Simulation summary

At the r2SCAN with HSE06 band edges level, the Mo2C/GaN (0001) interface (remark: this method failed its lab check) shows an Ec − EF at the interface of 1.57 eV and an EF − Ev at the interface of 1.59 eV.
According to r2SCAN+rVV10 with HSE06 band edges, a β′-TaRu (101)/rhombohedral KPrS2 (10-14) stack (remark: this method failed a lab check: a barrier's change between two metals on one substrate; 4f levels left out) has an Ec − EF at the interface of 0.19 eV and an EF − Ev at the interface of 2.88 eV.
At the r2SCAN+rVV10 with HSE06 band edges level, a β′-TaRu (110)/orthorhombic PtF4 (110) stack (remark: this method failed a lab check: a barrier's change between two metals on one substrate) shows an Ec − EF at the interface of 1.97 eV and an EF − Ev at the interface of 1.33 eV.
At the r2SCAN+rVV10 with HSE06 band edges level, the Au (111)–ZnTiO3 (0001) interface shows an Ec − EF at the interface of 2.95 eV.